{"compound": "AlScN2", "space_group": "#115", "method": "WC", "mixing energy relative to AlN and ScN in the F-43m structure [meV/atom]": 93.48}